First-principles data

r2SCAN predicts that an O atom (bonded to 1 In, 1 Ga and 2 Zn; 3.34 Å from the defect) at interstitial H (charge +1; as a hydroxyl; nearest metals In at 2.6 Å, In at 2.6 Å, Ga at 2.8 Å, Zn at 3.1 Å and In at 3.1 Å) in InGaZnO4 in a low-density amorphous state at 5.53 g/cm³ (remark: not checked against measurements; a learned potential made the glass; includes a lasting rearrangement of the glass; without the cell's charged background, about 0.2 eV higher per unit of positive charge; with the core hole its sign may differ) has an initial-state ΔBE(O 1s) vs. the O mean in the defect-free film of 0.31 eV and an initial-state O 1s core-level shift (CLS) from the same atom's binding energy in the pristine structure of -0.01 eV.